{"compound": "CuInSe₂", "space_group": "R3̄m", "system": "+1.5% isotropic strain within the (0001) plane", "method": "r2SCAN", "out-of-plane strain ε⊥ for the (0001) orientation [%]": -1.274}